First-principles data

## atomic H on Cl-precovered Ru(0001) (7.9 Cl/nm²), 1.02 nm² cell
optB88-vdW//rev-vdW-DF2 results
remark: the same calculation in rev-vdW-DF2 missed its lab check on clean surfaces
formation energy relative to H<sub>2</sub>(g): 0.00 eV
change in adsorbate binding energy from the clean surface (positive = weakened, negative = strengthened): 0.56 eV